Simulation summary

| Crystal | Space group | Theory | Result |
|---|---|---|---|
| Pd2CuZn5 | I4/mmm, No. 139 | r2SCAN | resistivity times mean free path along worst axis 9.19 ×10⁻¹⁶ Ω m² |
| ScNiRh4Ga2 | P4/mmm, No. 123 | r2SCAN | resistivity times mean free path along worst axis 84.4 ×10⁻¹⁶ Ω m² |
| CaLaNi | Cmcm, No. 63 | r2SCAN | resistivity times mean free path along worst axis 24.9 ×10⁻¹⁶ Ω m² |
| Ca3Ag2Ge3 | Cmcm, No. 63 | r2SCAN | resistivity times mean free path along worst axis 51.9 ×10⁻¹⁶ Ω m² |
| Rh2InSi2 | I4/mmm, No. 139 | r2SCAN | resistivity times mean free path along worst axis 22.9 ×10⁻¹⁶ Ω m² |
| Zr6RuZn5 | Cmmm, No. 65 | r2SCAN | resistivity times mean free path along worst axis 83.9 ×10⁻¹⁶ Ω m² |
| CaCoSn3 | I4mm | r2SCAN | resistivity times mean free path along worst axis 23.3 ×10⁻¹⁶ Ω m² |
| Mg3Rh3Sb | R-3m, No. 166 | r2SCAN | resistivity times mean free path along worst axis 24.4 ×10⁻¹⁶ Ω m² |
| Sr2Pt4GaSn3 | P-4m2 | r2SCAN | resistivity times mean free path along worst axis 35.9 ×10⁻¹⁶ Ω m² |
| Ag13Au3 | Amm2 | r2SCAN | resistivity times mean free path along worst axis 10.8 ×10⁻¹⁶ Ω m² |
| Y2Cu3Zn5 | P-4m2 | r2SCAN | resistivity times mean free path along worst axis 23.0 ×10⁻¹⁶ Ω m² |
| ScNb2Ru5B2 | Cmmm, No. 65 | r2SCAN | resistivity times mean free path along worst axis 33.8 ×10⁻¹⁶ Ω m² |
| SrMg2Rh | Cmcm | r2SCAN | resistivity times mean free path along worst axis 24.1 ×10⁻¹⁶ Ω m² |
| Pt4ZnSi3 | Pm, No. 6 | r2SCAN | resistivity times mean free path along worst axis 32.6 ×10⁻¹⁶ Ω m² |
| Ca3Ni2In5 | P4/mbm, No. 127 | r2SCAN | resistivity times mean free path along worst axis 30.2 ×10⁻¹⁶ Ω m² |
| La3Ni2Zn4 | C2/m, No. 12 | r2SCAN | resistivity times mean free path along worst axis 18.4 ×10⁻¹⁶ Ω m² |
| Ag6AuGa | P4/mmm | r2SCAN | resistivity times mean free path along worst axis 12.9 ×10⁻¹⁶ Ω m² |
| Fe2Rh3Cu | P4/mmm, No. 123 | r2SCAN | resistivity times mean free path along worst axis 16.4 ×10⁻¹⁶ Ω m²; spin polarisation of current 54 % |
| MoMn5Co6 | Immm | r2SCAN | resistivity times mean free path along worst axis 18.8 ×10⁻¹⁶ Ω m²; spin polarisation of current 62 % |
| CoRh5 | P2/m, No. 10 | r2SCAN | resistivity times mean free path along worst axis 9.56 ×10⁻¹⁶ Ω m² |
| Mg2Ni2Al3 | C2/m, No. 12 | r2SCAN | resistivity times mean free path along worst axis 24.1 ×10⁻¹⁶ Ω m² |
| CrNiAl2 | P4/mmm | r2SCAN | resistivity times mean free path along worst axis 19.1 ×10⁻¹⁶ Ω m² |
| Au3SnSb2 | I4/mmm | r2SCAN | resistivity times mean free path along worst axis 37.7 ×10⁻¹⁶ Ω m² |
| Cu4AgAu5 | P4/mmm, No. 123 | r2SCAN | resistivity times mean free path along worst axis 10.9 ×10⁻¹⁶ Ω m² |
| Zr3ZnS | Cmcm, No. 63 | r2SCAN | resistivity times mean free path along worst axis 25.6 ×10⁻¹⁶ Ω m² |
| Fe5Pt6Ga | Immm, No. 71 | r2SCAN | resistivity times mean free path along worst axis 18.3 ×10⁻¹⁶ Ω m²; spin polarisation of current 75 % |
| Ti5Ta5Si6 | Amm2, No. 38 | r2SCAN | resistivity times mean free path along worst axis 31.9 ×10⁻¹⁶ Ω m² |
| YIn2Sn | I-4m2, No. 119 | r2SCAN | resistivity times mean free path along worst axis 15.8 ×10⁻¹⁶ Ω m² |
| AgZn4Ga | C2/m, No. 12 | r2SCAN | resistivity times mean free path along worst axis 10.7 ×10⁻¹⁶ Ω m² |
| Y3Ni2Si4 | C2/m, No. 12 | r2SCAN | resistivity times mean free path along worst axis 38.8 ×10⁻¹⁶ Ω m² |
| Sr2Mg6Sn3 | P-62m, No. 189 | r2SCAN | resistivity times mean free path along worst axis 72.5 ×10⁻¹⁶ Ω m² |
| Ta2V3C4 | C2/m, No. 12 | r2SCAN | resistivity times mean free path along worst axis 17.0 ×10⁻¹⁶ Ω m² |